DFT results

* L12 MnZn3 in Pm-3m: derived from the RPA on formation and cohesion (on r2SCAN's orbitals) RPA formation energy of the compound per Zn atom -0.08 eV